{"formula": "ordered ZnSe0.5Te0.5", "sg": "P-4m2, #115", "case": "(001) biaxial strain, ε = -3.6%", "xc": "PBEsol", "cell length a [Å]": 3.996, "c-axis lattice parameter [Å]": 6.078, "crystallographic density Dx [g/cm3]": 5.771, "average nearest-neighbor distance [Å]": 2.478, "shortest bond length from Se to its first coordination sphere [Å]": 2.444, "distance from Se to its farthest first-shell neighbor [Å]": 2.444}
{"formula": "Tl", "sg": "P63/mmc, #194", "xc": "PBEsol", "DOS near EF (about ±0.2 eV) [states/eV per atom]": 0.407, "mean magnitude of the group velocity on the Fermi surface [10⁵ m/s]": 11.68, "Hill-averaged shear modulus GH [GPa]": 6.27, "E_Hill [GPa]": 17.80, "C11 [GPa]": 40.28, "C12 [GPa]": 34.83, "experiment": "shear modulus = 2.8 GPa (hexagonal), Young's modulus = 8.27 GPa, C11 = 40.8 GPa (single crystal, 300 K), C12 = 35.4 GPa (hexagonal, single crystal, 298 K, adiabatic)"}